First-principles data

As1 Bi3 S6 in P21/m
functional: r²SCAN+rVV10
in-plane me*: 0.25 m0
electron effective mass mn* (density of states): 0.51 m0
Nc at room temperature: 9.2e+18 per cm³
energy separation between the two lowest conduction bands: 0.57 eV
effective mass of holes: 1.6 m0
effective mass of holes within the layers: 1.4 m0

Cl6 In1 Sc1 in C2
functional: r²SCAN+rVV10
in-plane me*: 2.1 m0
electron effective mass mn* (density of states): 4.6 m0
Nc at room temperature: 2.5e+20 per cm³
energy separation between the two lowest conduction bands: 0.48 eV
effective mass of holes: 2.9 m0
effective mass of holes within the layers: 5.4 m0

Bi(HSeO3)(SeO3) in Cc
functional: r²SCAN+rVV10
in-plane me*: 1.3 m0
electron effective mass mn* (density of states): 3.7 m0
Nc at room temperature: 1.8e+20 per cm³
energy separation between the two lowest conduction bands: 0.19 eV
effective mass of holes: 3.6 m0
effective mass of holes within the layers: 2.5 m0

F2 H5 N2 Sc1 in P21/c
functional: r²SCAN+rVV10
in-plane me*: 8.7 m0
electron effective mass mn* (density of states): 8.5 m0
Nc at room temperature: 6.2e+20 per cm³
energy separation between the two lowest conduction bands: 0.00 eV
effective mass of holes: 7.9 m0
effective mass of holes within the layers: 5.6 m0

C8H6AgN3O2 in P21/c
functional: r²SCAN+rVV10
in-plane me*: 3.6 m0
electron effective mass mn* (density of states): 4.9 m0
Nc at room temperature: 2.7e+20 per cm³
energy separation between the two lowest conduction bands: 0.00 eV
effective mass of holes: 11 m0
effective mass of holes within the layers: 7.5 m0

K1 Li1 Se2 Sn1 in C2/m
functional: r²SCAN+rVV10
in-plane me*: 0.25 m0
electron effective mass mn* (density of states): 0.32 m0
Nc at room temperature: 4.6e+18 per cm³
energy separation between the two lowest conduction bands: 0.67 eV
effective mass of holes: 1.4 m0
effective mass of holes within the layers: 2.2 m0

S1 Se2 Zr1 in P21/m
functional: r²SCAN+rVV10
in-plane me*: 0.35 m0
electron effective mass mn* (density of states): 0.71 m0
Nc at room temperature: 1.5e+19 per cm³
energy separation between the two lowest conduction bands: 0.27 eV
effective mass of holes: 0.53 m0
effective mass of holes within the layers: 0.38 m0

F6 Hg3 Pa1 Se2 in C2/m
functional: r²SCAN+rVV10
in-plane me*: 24 m0
electron effective mass mn* (density of states): 6.0 m0
Nc at room temperature: 3.7e+20 per cm³
gap to the next-higher conduction band in the same spin channel: 0.09 eV
effective mass of holes: 5.2 m0
effective mass of holes within the layers: 5.6 m0

Ag1 Cl4 F1 in C2/c
functional: r²SCAN+rVV10
in-plane me*: 1.1 m0
electron effective mass mn* (density of states): 1.9 m0
Nc at room temperature: 6.8e+19 per cm³
energy separation between the two lowest conduction bands: 0.47 eV
effective mass of holes: 3.1 m0
effective mass of holes within the layers: 2.6 m0

I4 Mo1 O1 Tl1 in C2
functional: r²SCAN+U+rVV10
in-plane me*: 2.8 m0
electron effective mass mn* (density of states): 6.5 m0
Nc at room temperature: 4.1e+20 per cm³
gap to the next-higher conduction band in the same spin channel: 0.03 eV
effective mass of holes: 1.1 m0
effective mass of holes within the layers: 1.0 m0

F8 Sn2 Zr1 in C2/m
functional: r²SCAN+rVV10
in-plane me*: 5.9 m0
electron effective mass mn* (density of states): 7.9 m0
Nc at room temperature: 5.5e+20 per cm³
energy separation between the two lowest conduction bands: 0.00 eV
effective mass of holes: 3.8 m0
effective mass of holes within the layers: 4.2 m0

Br2 Cd1 S2 Sn2 in C2/m
functional: r²SCAN+rVV10
in-plane me*: 0.50 m0
electron effective mass mn* (density of states): 0.79 m0
Nc at room temperature: 1.8e+19 per cm³
energy separation between the two lowest conduction bands: 1.04 eV
effective mass of holes: 1.5 m0
effective mass of holes within the layers: 1.6 m0